Formula	Space group	System	Functional	Remark	Result
Ni6Cu2AgIn3	P-6m2	-	DFT-LDA	doubtful: it includes the strain energy of another functional's geometry	formation energy referenced to the P-6m2 phases of Ni2AgIn and Ni2CuIn 12.82 meV per atom
ordered Si1.5Ge0.5C	I-4m2, No. 119	(100) face, 4.9 Å thick	DFT (PBEsol)	-	average nearest-neighbor distance ⟨dNN⟩ 1.955 Å; film thickness measured between the outermost atomic centers 4.654 Å; minimum distance between any two atoms 1.826 Å